| formula | space group | case | theory | atomic volume [Å³ per atom] |
|---|---|---|---|---|
| Pb2Ge2S3Se | R-3m, rhombohedral | - | r2SCAN | 23.7 |
| Ti3GeO8 | Pmmm, orthorhombic | - | r2SCAN | 10.2 |
| Ca-Sc-Cu-Ga compound CaScCu2Ga2 | P-3m1, trigonal | - | vdW-DF3-opt2 | 18.0 |
| Pt-Pd-Al compound PtPd2Al | P4/mmm, tetragonal | - | PBEsol | 14.3 |
| Zr-Pt-Ga compound ZrPtGa | P63/mmc, hexagonal | - | r²SCAN+SOC | 17.2 |
| Mn-Co compound MnCo3 | R-3m, rhombohedral | - | HSE06 | 12.9 |
| Ag4Al | Immm | at 15 GPa | GAM | 15.8 |
| MgSeF | C2/m, monoclinic | - | SevenNet-0 (machine-learned potential) | 19.7 |
| magnesium indium gallium oxide (MgInGa4O8) | F-43m, cubic | - | HSE12s | 10.9 |
| sodium carbodiimide | C2/m, monoclinic | - | MACE-MPA-0 (machine-learned potential) | 13.9 |
| silver copper bismuth antimonide (Ag4Cu4Bi3Sb) | P-43m, cubic | - | r2SCAN | 20.6 |
| CaMg5P4 | P-3m1 | - | r2SCAN | 20.4 |